| crystal | symmetry | system | functional | remark | result |
|---|---|---|---|---|---|
| NbN | Fm-3m | constant hydrostatic P = −2 GPa, (110)[1-10] shear, other σij relaxed, stress and strain referenced to the state under P alone | RPBE | in r2SCAN the structure is unstable, or nearly so, even before it's strained | Cauchy shear stress at 1.4% shear strain 3.32 GPa; Cauchy shear stress at 3.5% shear strain 7.72 GPa; Cauchy shear stress at 7% shear strain 14.0 GPa; Cauchy shear stress at 10.5% shear strain 18.3 GPa; Cauchy shear stress at 14% shear strain 20.2 GPa; Cauchy shear stress at 17.5% shear strain 20.6 GPa |
| m-HfO2(001) between two Ti3AlC(001) contacts | - | Hf atom (bonded to 4 O at 1.96 to 2.47 Å, 1 Cl at 2.95 Å, 1 Al at 2.99 Å and 1 Ti at 3.24 Å; bonded to the added Cl; 2.6 Å into the monoclinic HfO2(001) from the electrode's outer plane) at Cl on O's site (2.2 Å into the monoclinic HfO2(001) from the electrode's outer plane) in a stack | r2SCAN ΔSCF | atoms' shifts narrowly missed their lab check; one small model of the interface; the stack's own moments are left out; a final state screened by an electron from the metal, up to 1 eV under the poorly screened one; the oxide's binding energies are probably too high | ΔEB(Hf 4f) relative to HfF4 vapor (solid referred to the Fermi level, vapor to the vacuum level) -8.99 eV |
| amorphous indium-zinc oxide (1:3 In:Zn) | - | In atom (with a share of the trapped electrons; neighbours O at 2.03, 2.17 and 2.18 Å; nearest metal Zn at 2.51 Å; 3.35 Å from the defect) at interstitial H (charge -1; as a hydroxyl; nearest metals Zn at 2.5 Å, Zn at 2.6 Å, Zn at 2.7 Å, Zn at 2.7 Å and In at 2.9 Å) | LAK on r2SCAN geometries | such values missed their lab check, which had only other elements; a learned potential made the glass; it may ionize in a larger cell; metals trap two of the electrons, and in HSE06 such forms are almost never as stable as charge +1; includes a lasting rearrangement of the glass | indium-115 quadrupolar coupling C_Q -394 MHz; ηQ 0.56 |
| 4H-SiC | - | N–vacancy complex (N_C–V_Si), C_h–Si_k site pair, total magnetization 2 μ_B (q = -1) and 1 μ_B (q = -2) | DFT-HSE06 | - | transition level ε(-/2-) measured from the VBM 2.30 eV; transition level ε(-/2-) measured down from the CBM 0.84 eV |
| gaseous TaO(OH)2 | - | name: dihydroxooxotantalum | binary-encounter-Bethe (BEB) theory on G0W0 levels//ωB97X-D3(BJ) | not checked against measurements | ⟨σ_ion v⟩ for Maxwellian electrons at kT_e = 2 eV 3.3e-16 m³/s; ⟨σ_ion v⟩ for Maxwellian electrons at kT_e = 3 eV 2.4e-15 m³/s; ⟨σ_ion v⟩ for Maxwellian electrons at kT_e = 5 eV 1.4e-14 m³/s; ⟨σ_ion v⟩ for Maxwellian electrons at kT_e = 10 eV 7.1e-14 m³/s |
| HfSiO4 | I41/amd | Sn on Hf's site, net spin 0 μB at charge 0 and 1 μB at charge -1 | DD-r2SCAN | one charge is never the lowest (negative U) | ΔQ (0/-1) 2.08 amu^½ Å; maximum ionic displacement between the 0 and -1 charge states 0.13 Å |
| Al(dmap)I adsorbed on Al-terminated Ni2Al3(10-11) | - | dmap: 1-dimethylamino-2-propoxide | rev-vdW-DF2 | - | minimum Al-Al bond length between adsorbate and surface 2.48 Å; d_min(O–Al), adsorbate O to surface Al 1.95 Å; d_min(I–Al), adsorbate I to surface Al 3.16 Å; longest C–C bond in the adsorbed species 1.53 Å; Al–O bond distance in the adsorbate 1.86 Å; C–O bond distance in the adsorbate 1.45 Å |
| ZrN | Fm-3m | in uniaxial strain normal to (110), lateral lattice held | DFT-PBEsol | past the first instability in r2SCAN | true tensile stress at 18% strain 46.3 GPa; true tensile stress at 21% strain 48.8 GPa; true tensile stress at 24% strain 50.3 GPa; true tensile stress at 27% strain 50.7 GPa; true tensile stress at 30% strain 50.5 GPa; true tensile stress at 33% strain 50.1 GPa |
| GaN | - | Fe–F complex (Fe_Ga–F_i), total spin moment of 3 μB in the +1 charge state and 4 μB in the 0 charge state, with a metastable structure in the 0 charge state | HISS | the same atoms are lower as another defect; may be a broken-symmetry spin state; the pair isn't bound at some charges; such values missed their lab check | emission linewidth at 0 K for electron capture by the +1 charge state 0.47 eV |
| tetragonal PbTiO3 | P4mm | O-site N (N_O), substitutional on Wyckoff letter c (multiplicity 2), titanium coordination number 2, mean neighbour distance 1.97 Å | DFT-HSE06 | an unsure finite-size correction; the host's gap is unsure; not checked against measurements | transition level ε(5+/2+) measured from the VBM 0.48 eV; transition level ε(5+/2+) measured down from the CBM 2.64 eV |
| α-quartz SiO2(0001) with 9.7 geminal silanols per nm², after adding 5.6 HF per nm² | - | one impact of a neutral 25 eV Ar atom, incident along the normal, aimed at a point 0.1 Å from the highest Si atom, on a line that passes 0.63 Å from O 3.1 Å above the top and 0.63 Å from H 2.6 Å above the top, slab at 0 K | RPBE on r2SCAN geometries | not checked against measurements; a longer run might end differently; one trajectory, not a mean | ΔE from the pre-impact slab and free projectile to the relaxed slab and everything that left it, at rest 0.83 eV |
| ZrB2 | P6/mmm | vacancy-assisted La migration, replacing zirconium, with a zirconium-site vacancy as its partner | PBEsol on r2SCAN geometries | the same calculation in r2SCAN missed its lab check; may not be converged with the cell's size | activation energy for diffusion with a frozen-in vacancy concentration 5.93 eV |
| a-Al2O3 with OH coverage of 7.2 nm⁻² | - | C atom (in a molecule with no bond to the surface; bonded to O and W; one of 6 alike) of intact adsorbed W(CO)6, surface concentration Γ = 0.90 nm⁻² | r2SCAN ΔSCF on r2SCAN+rVV10 geometries | its lab check passed, but had no case like this; one small patch, and a learned potential made the glass; the surface is metastable, as it has a lower form; a bond of the surface opens | binding energy Eb of the carbon 1s level with respect to the vacuum level of the surface without adsorbates (calibrated to one measured line) 292.55 eV |
| zinc-blende GaP | F-43m | Cd on Ga's site next to Si on Ga's site, charge 0 | DFT-r2SCAN | such values missed their lab check, which had only other elements; one k-point can split like atoms by about 0.3 eV | P 2p XPS binding energy shift from the pristine host (initial-state approximation, one atom 1.4 Å away from the defect center) -0.02 eV; initial-state chemical shift of the P 2p binding energy with respect to the defect-free host, averaged over 2 atoms located 3.0 Å from the center of the defect 0.44 eV; initial-state chemical shift of the P 2p binding energy with respect to the defect-free host, averaged over 2 atoms located 3.2 Å from the center of the defect -0.47 eV; initial-state chemical shift of the Ga 2p binding energy with respect to the defect-free host, averaged over 2 atoms located 3.3 Å from the center of the defect 0.05 eV; initial-state chemical shift of the Ga 2p binding energy with respect to the defect-free host, averaged over 2 atoms located 3.4 Å from the center of the defect 0.01 eV; P 2p XPS binding energy shift from the pristine host (initial-state approximation, one atom 4.0 Å away from the defect center) 0.42 eV |
| HfZrO4 | P-1 | Hf-site Rh (Rh_Hf), ordered alloy | r2SCAN with HSE06 band edges | less sure for a partly filled d or f shell; the host's gap may be too narrow | transition level ε(2+/+) measured from the VBM 0.62 eV; transition level ε(2+/+) measured down from the CBM 4.76 eV; transition level ε(+/0) measured from the VBM 1.23 eV; transition level ε(+/0) measured down from the CBM 4.15 eV; transition level ε(0/-) measured from the VBM 1.97 eV; transition level ε(0/-) measured down from the CBM 3.41 eV |
| SiO2 glass with six Si atoms per OH group (represented by Si36O75H6) | - | reaction Si-OH + HBr → Si-Br + H2O of one molecule with one Si-OH bond, at one 1.62 Å bond picked for a low product, with the attacked Si bonded to 4 O, and the leaving O to 1 H and 1 Si at an angle of 118° to the bond, in the product | r2SCAN+rVV10 | the glass is a bond-switching model | distance between the attacked Si and the Br of the molecule 2.20 Å |
| pristine (001) facet of m-HfO2 | - | surface Hf atom (bonded to 4 O, and to N of the adsorbate; 0.8 Å below the adsorbate-free surface's top heavy atom) beside reacted SiMe3(NHSiMe3) (split into C3H10NSi (on Hf) and C3H9Si (on O)), surface concentration Γ = 0.95 nm⁻² | HSE06 ΔSCF on r2SCAN+rVV10 geometries | its lab check passed, but had no case like this; the surface is metastable, as it has a lower form; its calibration, in a metal, may not carry over; other products may be lower; less sure for a transition metal in a compound | binding energy Eb of the hafnium 4f7/2 level with respect to the vacuum level of the surface without adsorbates (calibrated to one measured line) 22.08 eV |
| Y2Si2O7 with an amorphous structure | - | reaction Si-O + NH3 → Si-NH2 + H-O of one molecule with one Si-O bond, local environment of one typical 1.64 Å bond: 4 O around the attacked Si, 1 Si and 2 Y around the leaving O, whose remaining bonds make 121° and 128° with that bond | r2SCAN+rVV10 | barely checked against measurements; a learned potential made the glass; other bonds change too; probably about 0.2 eV too low, to judge by coupled cluster on molecules; the search is unsure in glasses with a metal; the highest of 4 saddles; the H passes by way of another atom; includes the molecule's move from another atom, where it may react more easily; a higher saddle may lie on the way | Ea (from the molecule's lowest state next to the bond) 2.36 eV |
| polar orthorhombic (Pca21) HfO2 with Sc on 6.25% of the cation sites and Mo on 3.12% of the cation sites | - | stress-free, one quasi-random Hf29Sc2MoO64 cell, single domain, axis 1 the long one and 3 along the polarization as counted from fluorite | DFT (LDA) | not checked against measurements | e33 -1.53 C m⁻²; e31 -1.55 C m⁻²; e32 -1.48 C m⁻²; e15 -0.21 C m⁻²; e24 0.73 C m⁻² |
| monoclinic ZrO2 | P21/c | Cl–Sc complex (Cl_O–Sc_Zr), charge -1, spin 1/2, on the O site with 3 Zr at a mean 2.09 Å, about C1 symmetry, nucleus: Zr with 7 O at 2.07 to 2.28 Å, 3.14 Å from the atom with the most spin | DD-PBE0 on HSE06 geometries | not checked against measurements | ⁹¹Zr quadrupole coupling constant CQ -9.33 MHz |
| oxidation of the Si-Si bond in the SiGe cluster model Si(OH)3-Si(GeH3)3 by aqueous H2O2 | - | multistep oxidation in 1 M etchant with 3 extra explicit solvent waters | LC-ωPBE-D3(BJ)/SMD//B3LYP-D4 | this method missed its lab check; the change with temperature is unreliable | log₁₀(k_TST/s⁻¹) per bond (80 °C, [etchant] = 1 M) -6.5 |
| Ni at the coincidence boundary between Cu (111) and 3C-SiC (-1-1-1) terminated by C | - | Γ = 1/0.72 atoms/nm², 13:9 interface supercell, twisted by 13.9°, SiC lattice strained -1.4% and -1.4% | DFT-r2SCAN | not checked against measurements; an idealized interface, with no sites tried inside the SiC | E_seg,FS (solute, bulk Cu substitutional site to Cu fracture surface, negative if bound) 0.03 eV |
| reaction Si2H6* → 2 SiH3* on Si-terminated MnP-type RhSi(011) (axes b < a < c) precovered with 4.4 PF3 per nm² | - | supercell area of 1.58 nm² | rev-vdW-DF2 | not checked against measurements; an adsorbed state may be short-lived | surface reaction energy ΔE, each adsorbate in its own cell -0.60 eV |
| AlN | - | C–Ga complex (C_N–Ga_Al), charge 0, spin 1/2, about C1 symmetry, nucleus: Al with 3 N at 1.88 to 1.91 Å and 1 C at 1.94 Å, 1.94 Å from the atom with the most spin | DFT-HSE06 | - | ²⁷Al CQ 4.22 MHz; quadrupolar asymmetry parameter ηQ 0.78; N↑ − N↓ in the atom's Voronoi cell 0.011 electrons; atomic s spin population ρs (PAW sphere) -0.002 electrons; p-orbital spin population in the atom's PAW sphere 0.001 electrons; d-projected spin magnetization within the atom's PAW sphere 0.005 electrons |